Calculations on ScNi3B2 (P6/mmm) with PBEsol yield a density of states within about 0.4 eV of the Fermi level of 0.590 states/eV per atom and a highest zone-centre vibration of the computed cell of 684.7 cm⁻¹.
Calculations on Li₃Lu₂ScSe₆ (P3̄1m) with MACE-MPA-0 (machine-learned potential) (remark: without LO-TO splitting) yield a highest zone-center phonon frequency of 295 cm-1.
Calculations on MoTa₂W₄ (R3̄m) (+1.6% uniaxial strain along [0001], other dimensions held) with EAM (force field) yield a lowest optical phonon at the zone centre (negative if imaginary) of 113.7 cm⁻¹.
Calculations on AuClI₂Rb₄ (P2/m) with AM05 (remark: doubtful: it includes the strain energy of another functional's geometry) yield a formation energy of -1.3 eV/atom.
With PBEsol, we obtain for Nb3TiMo4 (P4/mmm) an elastic constant C33 of 356.7 GPa, an elastic constant C44 of 47.53 GPa, a Poisson's ratio (Hill average) of 0.362, a longitudinal speed of sound in a polycrystal of 5.796 km/s, a transverse speed of sound in a polycrystal of 2.694 km/s and an elastic Debye temperature of 358.0 K.
In experiments on CdSiO3 (monoclinic, P21/c), the formation enthalpy is -1189 kJ/mol (298 K). With WC, we obtain for CdSiO3 (Ibam) (remark: doubtful: it includes the strain energy of another functional's geometry) a formation energy of -2.1 eV/atom.
Calculations on YRuSi (P4/nmm) with vdW-DF-cx yield a volume of 19 Å³/atom.
Calculations on KBiTeSe (R3m) with PET-MAD-S 1.6 (machine-learned potential) yield a volume of 34 Å³/atom.